the second transition state of Ge-O bond breaking during aqueous etching of GeO₂ with H₃PO₄ (modeled by the Ge(OH)₃-OGe(OH)₃ cluster) (6 further explicit waters, etchant at 1 mol/L, associative path; at this point: H transfer) was studied in B3LYP-D4/C-PCM, where its Ge-O distance (bond to the leaving group) equals 1.958 Å and its magnitude of the imaginary frequency equals 644 cm-1.